DFT results

PbFCl-type HoSF by r2SCAN -> frequency of the most intense IR-active phonon 198 cm⁻¹, band strength A of the most intense IR absorption 537 km/mol, sum of infrared (IR) band intensities 1212 km/mol, highest longitudinal-optic (LO) polar mode frequency 430 cm⁻¹
bismuth niobium oxide (Bi4Nb2O11) (P-1, no. 2), positive charge carriers (holes) by HSE06 with spin–orbit coupling (remark: The holes are so heavy that they may hop rather than move in bands, which the calculation assumes) -> (PF/τ)_max (300 K) 7.9 ×10¹⁰ W/(m K² s), (PF/τ)_max (600 K) 9.7 ×10¹⁰ W/(m K² s), (PF/τ)_max (900 K) 10 ×10¹⁰ W/(m K² s)
barium titanium oxide (BaTi6O12) (C2/m, no. 12) by r²SCAN+U -> average volume per atom 12.1 Å³/atom
beta-cryolite (Na3AlF6) (Immm, no. 71), free carriers (electrons) by HSE06 with spin–orbit coupling -> Seebeck coefficient at 300 K and a carrier concentration of 1e+18 cm⁻³ -425 μV K⁻¹, Seebeck coefficient at 300 K and a carrier concentration of 1e+19 cm⁻³ -233 μV K⁻¹, Seebeck coefficient at 300 K and a carrier concentration of 1e+20 cm⁻³ -79 μV K⁻¹
lanthanum yttrium ruthenium phosphide (LaYRu4P4) (P4/mmm, no. 123) by r2SCAN -> rms vibrational amplitude of phosphorus in the c direction at 298 K 0.077 Å, √⟨u_⊥c²⟩ of P at 298 K 0.066 Å
bismuth tantalum oxide (BiTaO4) (Pnna, no. 52), Bi 4f XPS peak, reference: bismuth, in space group 166 by r2SCAN -> EB referred to the valence-band maximum (VBM) 157.17 eV, core-level ΔEb 0.17 eV, initial-state contribution to the core-level shift -1.15 eV, final-state contribution to the CLS 1.31 eV
LuCrO4 (I4122) by r²SCAN+U -> formation energy relative to the convex hull 0.0 meV atom⁻¹, theoretical density 6.39 g/cm^3
RbNF6 (R-3, no. 148) by r2SCAN -> constant-volume specific heat capacity at 298 K 0.739 J/g·K